DFT results

[HISS] FeCu2SiS4 [#121] (remark: not the ground state): theoretical electronic band gap = 2.93 eV